HfIr3B4 in P63/m by r2SCAN meta-GGA → field gradient Vzz (Ir) 10.8 ×10²¹ V/m², field gradient's asymmetry (Ir) 0.48
orthorhombic Ni<sub>2</sub>Ir in Cmcm by r2SCAN meta-GGA → field gradient Vzz (Ir) 1.71 ×10²¹ V/m², field gradient's asymmetry (Ir) 0.98, quadrupole coupling size (Ir) 33.8 MHz, highest NQR line (Ir) 19.4 MHz
tetragonal Ba<sub>2</sub>Pd<sub>3</sub>AuGe<sub>4</sub> in P-4m2 by r2SCAN meta-GGA → field gradient Vzz (Au) 10.2 ×10²¹ V/m², field gradient's asymmetry (Au) 0.00
orthorhombic Ti<sub>6</sub>Pd<sub>5</sub>Au in Immm by r2SCAN meta-GGA → field gradient Vzz (Au) -11.4 ×10²¹ V/m², field gradient's asymmetry (Au) 0.01, quadrupole coupling size (Au) 151 MHz, highest NQR line (Au) 75.6 MHz
MnNiIr2 in I-4m2 by r2SCAN meta-GGA → field gradient Vzz (Mn) 0.32 ×10²¹ V/m², quadrupole coupling size (Mn) 2.58 MHz, highest NQR line (Mn) 0.775 MHz
tetragonal Rb<sub>2</sub>HgF<sub>4</sub> in I4/mmm by r2SCAN meta-GGA → field gradient Vzz (Hg) -10.4 ×10²¹ V/m², field gradient's asymmetry (Hg) 0.00
Fe6Ni5Pt in Cmmm by r2SCAN meta-GGA → field gradient Vzz (Pt) 2.40 ×10²¹ V/m², field gradient's asymmetry (Pt) 0.16
monoclinic V<sub>5</sub>Pt in C2/m by r2SCAN meta-GGA → field gradient Vzz (Pt) 28.1 ×10²¹ V/m², field gradient's asymmetry (Pt) 0.11
trigonal Ni<sub>2</sub>AuSe<sub>3</sub> in P-3m1 by r2SCAN meta-GGA → field gradient Vzz (Au) -7.02 ×10²¹ V/m², field gradient's asymmetry (Au) 0.00, quadrupole coupling size (Au) 92.8 MHz, highest NQR line (Au) 46.4 MHz
trigonal TlHgSbCl<sub>6</sub> in P-31c by r2SCAN+rVV10 → field gradient Vzz (Hg) 0.46 ×10²¹ V/m², field gradient's asymmetry (Hg) 0.00, quadrupole coupling size (Hg) 4.33 MHz, highest NQR line (Hg) 2.16 MHz
Cs₂IrCl₂F₄ in I4/mmm by r2SCAN+rVV10 → field gradient Vzz (Ir) -46.8 ×10²¹ V/m², field gradient's asymmetry (Ir) 0.00
LaScAu4In2 in R-3m by r2SCAN meta-GGA → field gradient Vzz (La) 0.07 ×10²¹ V/m², field gradient's asymmetry (La) 0.00, quadrupole coupling size (La) 0.341 MHz, highest NQR line (La) 0.073 MHz
BaAu4Sn12 in Im-3 by r2SCAN meta-GGA → field gradient Vzz (Au) 7.60 ×10²¹ V/m², field gradient's asymmetry (Au) 0.00, quadrupole coupling size (Au) 100 MHz, highest NQR line (Au) 50.2 MHz
hexagonal Ca<sub>2</sub>TiIr<sub>3</sub> in P6<sub>3</sub>/mmc by r2SCAN meta-GGA → field gradient Vzz (Ir) 37.0 ×10²¹ V/m², field gradient's asymmetry (Ir) 0.41, quadrupole coupling size (Ir) 731 MHz, highest NQR line (Ir) 375 MHz
hexagonal Y<sub>2</sub>MnIr<sub>3</sub> in P6<sub>3</sub>/mmc by r2SCAN meta-GGA → field gradient Vzz (Ir) -23.3 ×10²¹ V/m², field gradient's asymmetry (Ir) 0.74, quadrupole coupling size (Ir) 460 MHz, highest NQR line (Ir) 250 MHz
orthorhombic ZrPtSi<sub>2</sub> in Cmcm by r2SCAN meta-GGA → field gradient Vzz (Pt) -12.2 ×10²¹ V/m², field gradient's asymmetry (Pt) 0.03